At the r2SCAN meta-GGA level, tetragonal Al2PN [P-4m2] shows an E_f of -0.87 eV/atom.
At the SevenNet-l3i5 (machine-learned potential) level, tetragonal CoIr2NiAl4 [I4mm] (remark: doubtful: it relaxed to a cell whose proportions differ from the given one's by over 8%) shows an E_f of -0.82 eV/atom.
According to r2SCAN meta-GGA, trigonal AuBiS2 [P3m1] (remark: doubtful: it includes the strain energy of another functional's geometry) has an E_f of 0.03 eV/atom.
According to PBE+D3(BJ), hexagonal Si2CGe [P63mc] has an E_f of 0.35 eV/atom.
According to PET-OMat-S (machine-learned potential), LaRu2Ge2 [I4/mmm] has an E_f of -0.67 eV/atom.
At the DFT-LDA level, rhombohedral Ga4TeSe2S [R3m] (remark: doubtful: it includes the strain energy of another functional's geometry) shows an E_f of -0.48 eV/atom.
At the DFT (PBE) level, AlGaS3 [R3c] shows an E_f of -0.78 eV/atom.
According to DFT-LDA, orthorhombic TaMo3S8 [Imm2] (remark: doubtful: it includes the strain energy of another functional's geometry) has an E_f of -1.11 eV/atom.
According to DFT (PBE), monoclinic Fe7Ni [C2/m] has an E_f of 0.01 eV/atom.
At the PET-OMat-S (machine-learned potential) level, tetragonal RuNiAl3 [I4mm] shows an E_f of -0.62 eV/atom.
At the PBE+U level, orthorhombic Sr3CoTaO7 [Aea2] shows an E_f of -2.95 eV/atom.
According to DFT (PBEsol), MoPt2-type WPt2 has an E_f of -0.38 eV/atom.